Ti2BeGe2 (P4/mbm) was studied in DFT-r2SCAN, where its largest site-resolved magnetic moment equals 0.33 μB, its magnetisation μ_0M equals 0.00 T, its magnitude of the spin polarization at the Fermi level equals 0.0 % and its energy of the lowest non-ferromagnetic order relative to the ferromagnetic state equals -5 meV per magnetic atom. Within DFT-PBE, vanadium(III) oxyfluoride (VOF) (P21/c) is found to have a D_calc of 4.25 g cm⁻³, a formation energy with respect to competing phases of 1 meV atom⁻¹, a cohesive energy of 5.76 eV per atom and an electronic density of states at the Fermi level N(E_F) of 0.56 per eV per atom. In experiments on VOF (rutile, P42/mnm), the density is 4.46 g/cm³ (directly observed density). Within DFT-r2SCAN, Sc4Ge4B3 (R3m) is found to have a D_calc of 4.97 g cm⁻³, a formation energy with respect to competing phases of 258 meV atom⁻¹, a cohesive energy of 5.08 eV per atom and an electronic density of states at the Fermi level N(E_F) of 0.30 per eV per atom. aluminum antimonate (AlSbO4) (I41md) was studied in DFT-PBE, where its D_calc equals 5.55 g cm⁻³, its formation energy with respect to competing phases equals -98 meV atom⁻¹ and its cohesive energy equals 5.13 eV per atom.